We ran LDA on a free-standing 2D crystal of BeSiCTe in R3m (1-layer slab) (remark: doubtful) and found that its valence band maximum below the vacuum level is 4.9 eV.
When the (11-20) surface of In2GaPAs2 in P3m1 (8.4 Å slab) is calculated with PBE, the valence band maximum below the vacuum level is 5.0 eV.
When the (10-10) surface of In6PN5 in P31m (16.4 Å slab) is calculated with PBEsol, the valence band maximum below the vacuum level is 5.0 eV.
When the (10-10) surface of 4H-SiC (10.7-Å-thick slab passivated with hydrogen) is calculated with RPBE+D3, the valence band maximum below the vacuum level is 5.0 eV.